Simulation summary

crystal & space group & theory & calculated VBM–CBM gap [eV] \\
\hline
Nb5VO15 & Cc & HSE06 & 3.62 \\